DFT results

HfZr2SnS8 in #82 by r²SCAN (remark: doubtful: it includes the strain energy of another functional's geometry) => heat of formation -1.3 eV atom⁻¹
MoCl6 in Im-3m by r²SCAN+rVV10 => calculated band-gap energy 1.5 eV
ordered Rb0.5K0.5Cl in #123, -0.8% uniaxial strain along [001] by PBE+SOC => atomic volume 30 A^3/atom
chalcopyrite zinc germanium arsenide by DFT-LDA => elastic stiffness coefficient c33 111.2 GPa, elastic stiffness coefficient c44 56.06 GPa, Poisson's ratio from the Hill-averaged bulk and shear moduli 0.251, polycrystalline P-wave velocity 4.873 km s⁻¹, speed of sound (shear waves, polycrystal) 2.809 km s⁻¹, θ_D from elastic constants 332.6 K; vs experimental value: transverse speed of sound = 2.73 km/s, Debye temperature = 263 K (from elastic constants)
Mg2ZrGeO6 in #146 by GW (G0W0 from PBEsol) => calculated lowest direct bandgap 5.816 eV
VTaC2 in #166, +2.25% uniaxial strain along [0001], other dimensions held by GGA-PBE => DOS near E_F (about ±0.2 eV) 0.426 states/eV per atom, Fermi-surface average of v_F 4.707 10⁵ m/s, energy relative to the unstrained structure 8.641 meV/atom, uniaxial normal stress (compression negative) 12.00 GPa
YAl3O6 in #12, -1.2% biaxial strain in the (001) plane by GGA-PBE => atomic volume 11 A^3/atom
KNdTe2 in R-3m by WC => magnetic moment per atom 0.8 Bohr magnetons per atom